Computed values

We ran RPBE+D3 on the (001) surface of SnGeO4 (space group P-421m) (6.1 Å film) (remark: doubtful: it includes the strain energy of another functional's geometry) and found that its surface energy is 1.00 J/m².
When the monoclinic HfTiGe2(010) surface (space group P21/m, #11) (7.6 Å film) is calculated with PET-OMAD-S (machine-learned potential), the surface energy is 1.66 J/m².